We ran DFT (r2SCAN) on a free-standing 1.17 nm thick (110) film of niobium [No. 229] (5 atomic planes, ordered array of 6.4 H adatoms per nm² on the upper surface) (remark: not checked against measurements) and found that its hydrogen adsorption energy ΔE_ads per adatom (referenced to ½ H2, negative if favorable, without zero-point correction) is -1.01 eV.